Calculated properties

Task: estimate the r2SCAN with semicore states result for an O atom (bonded to 2 In and 2 Zn at 2.00 to 2.18 Å) in amorphous-phase InGaZnO4 (melt-quench model no. 7, without defects) (remark: such values missed their lab check; a learned potential made the glass; the sign means little, as η is near 1).
Answer: quadrupole coupling C_Q of ¹⁷O 3.47 MHz